compound & space group & case & measured & theory & remark & result \\
\hline
Pb₂HfZrO₆ & P4mm & (100) plane strained biaxially by -1% & - & PBE & doubtful & hole effective mass mh* harmonically averaged over directions 0.568 m₀ \\
ZnTlGaO₄ & R3m & P = 1.5 GPa & - & SCAN & - & hole effective mass mh* harmonically averaged over directions 0.856 m₀ \\
LaTaO4 & P-4m2 & - & - & r2SCAN & - & hole effective mass mh* harmonically averaged over directions 4.707 m₀ \\
InGa₂Al₂P₅ & R3m & (112̄0) plane strained biaxially by +3% & - & RPBE & - & hole effective mass mh* harmonically averaged over directions 0.310 m₀ \\
ZrSi₃O₈ & Fmm2 & -1% [001] uniaxial strain & - & PBE & doubtful & hole effective mass mh* harmonically averaged over directions 2.041 m₀ \\
ilmenite-type MnNiO3 & R-3 & -2.4% biaxial strain in the (11-20) plane & - & PBEsol & doubtful & hole effective mass mh* harmonically averaged over directions 1.080 m₀; strain energy Es 13.10 meV atom⁻¹ \\
Ga₂B₃P₅ & Imm2 & -1.2% [001] uniaxial strain & - & PBE & doubtful & hole effective mass mh* harmonically averaged over directions 0.278 m₀ \\
GaAl₆NAs₆ & Imm2 & - & - & PBE+D3 & - & hole effective mass mh* harmonically averaged over directions 0.211 m₀ \\
WMoTe4 & P-3m1 & -1% biaxial strain in the (0001) plane & - & rev-vdW-DF2 & - & hole effective mass mh* harmonically averaged over directions 0.575 m₀; strain energy Es 2.550 meV atom⁻¹; half-trace of the in-plane stress tensor (compression negative) -1.578 GPa \\
Mg₅ZnO₆ & C2/m & under biaxial strain of +2% in the (001) plane, other dimensions fixed & - & PBE & doubtful & hole effective mass mh* harmonically averaged over directions 1.652 m₀ \\
8H-ZnS & P63mc & - & ZnS (phase not stated): hole mass 0.58 m_e & LDA & - & hole effective mass mh* harmonically averaged over directions 0.363 m₀ \\
WO₃ & Cmcm & -3% [100] uniaxial strain & - & r2SCAN & doubtful & hole effective mass mh* harmonically averaged over directions 1.575 m₀ \\
RbAu₃Se₂ & P3̄m1 & - & - & GLLB-SC & - & hole effective mass mh* harmonically averaged over directions 0.482 m₀ \\
CdHgZn₂S₄ & Cm & (100) plane strained biaxially by -2% & - & PBEsol & - & hole effective mass mh* harmonically averaged over directions 0.276 m₀; strain energy Es 6.600 meV atom⁻¹; half-trace of the in-plane stress tensor (compression negative) -2.293 GPa \\
YNbO₄ & Cmmm & - & - & PW91 & - & hole effective mass mh* harmonically averaged over directions 2.259 m₀ \\
ScAlO₃ & R32 & P = 8 GPa & - & revPBE & doubtful & hole effective mass mh* harmonically averaged over directions 1.237 m₀ \\
CdSnSiGeO7 & P1 & +2.4% uniaxial strain along [010], other dimensions held & - & r2SCAN & doubtful & hole effective mass mh* harmonically averaged over directions 2.677 m₀ \\
ordered Sb₂S₁.₅Se₁.₅ & Pmc2₁ & - & - & PBE+D3(BJ) & - & hole effective mass mh* harmonically averaged over directions 0.606 m₀ \\
MgZn₅O₆ & C222 & -3% [001] uniaxial strain & - & PBEsol & - & hole effective mass mh* harmonically averaged over directions 0.504 m₀; strain energy Es 1.787 meV atom⁻¹; σ (uniaxial, tension positive) -1.419 GPa \\
ordered Ge₀.₂₅Si₀.₇₅O₂ & P3m1 & - & - & LDA & doubtful & hole effective mass mh* harmonically averaged over directions 1.694 m₀ \\
Cd5S3Se2 & R3m & -1.5% biaxial strain in the (11-20) plane & - & PBE+D3 & - & hole effective mass mh* harmonically averaged over directions 0.257 m₀ \\
Na₄PbCTe & R3m & - & - & PBEsol+D3(BJ) & doubtful & hole effective mass mh* harmonically averaged over directions 1.487 m₀ \\
Na2SiO3 & Cmc21 & +2.4% biaxial strain in the (010) plane & - & PBEsol & doubtful & hole effective mass mh* harmonically averaged over directions 3.245 m₀ \\
TiO₂-II & - & +1.6% [001] uniaxial strain, lateral dimensions fixed & unstrained TiO2 (anatase, I41/amd): hole mass 0.8 m_e & PBEsol & - & hole effective mass mh* harmonically averaged over directions 1.386 m₀; strain energy Es 2.700 meV atom⁻¹; σ (uniaxial, tension positive) 5.833 GPa \\
NaAgO & I4/mmm & - & - & r2SCAN & - & hole effective mass mh* harmonically averaged over directions 3.500 m₀ \\
ordered W₀.₅Mo₀.₅S₂ & P6̄m2 & (0001) plane strained biaxially by -2.4% & - & GFN1-xTB (tight binding) & doubtful: it relaxed to a cell whose proportions differ from the given one's by over 8% & hole effective mass mh* harmonically averaged over directions 0.959 m₀; strain energy Es 13.96 meV atom⁻¹; half-trace of the in-plane stress tensor (compression negative) -5.603 GPa \\
ordered Sn₀.₇₅Ge₀.₂₅O₂ & P2 & - & - & PBE & doubtful & hole effective mass mh* harmonically averaged over directions 0.986 m₀ \\
VNbO₅ & Pm & (001) plane strained biaxially by +1.6% & - & PBE & - & hole effective mass mh* harmonically averaged over directions 2.094 m₀ \\
YSc₂In₃N₆ & P3m1 & under biaxial strain of +2% in the (0001) plane, other dimensions fixed & - & PBEsol & - & hole effective mass mh* harmonically averaged over directions 0.634 m₀; half-trace of the in-plane stress tensor (compression negative) 8.598 GPa \\
Ge₃N₂O₃ & Cmc2₁ & - & - & PBE+D3 & - & hole effective mass mh* harmonically averaged over directions 0.968 m₀ \\
SnGeO₃ & C2/m & - & - & r2SCAN+rVV10 & - & hole effective mass mh* harmonically averaged over directions 0.404 m₀ \\
InNbO₄ & Cmmm & (001) plane strained biaxially by +2% & - & LDA & - & hole effective mass mh* harmonically averaged over directions 1.962 m₀; strain energy Es 9.823 meV atom⁻¹; half-trace of the in-plane stress tensor (compression negative) 6.260 GPa \\